According to DD-PBE0 on HSE06 geometries, Cl on O's site next to Mg on Zr's site in monoclinic ZrO2 in P21/c (charge -2, spin 1/2, on the O site with 3 Zr at a mean 2.09 Å, about C1 symmetry, nucleus: Zr with 6 O at 2.12 to 2.29 Å and 1 Cl at 2.48 Å, with the most spin) (remark: hardly checked against measurements for such a metal; much of the isotropic part may be the PAW potential's error; the isotropic part is numerically unsure by about 3 MHz; the orbital term is left out, and may be large; the isotropic part lacks core polarization) has a ⁹¹Zr Fermi contact term A_iso of 61.2 MHz. According to HSE06, C on O's site next to Ta on Hf's site in HfZrO4 in Pc (polar orthorhombic phase, Hf and Zr in alternate (001) planes, charge 0, spin 1/2, on the O site with 2 Hf and 1 Zr at a mean 2.11 Å, about C1 symmetry, nucleus: Zr with 6 O at 2.04 to 2.30 Å and 1 C at 2.26 Å, 2.26 Å from the atom with the most spin) (remark: hardly checked against measurements for such a metal; this charge is never the stable one; the isotropic part is numerically unsure by about 3 MHz; the isotropic part lacks core polarization) has a ⁹¹Zr Fermi contact term A_iso of 3.56 MHz.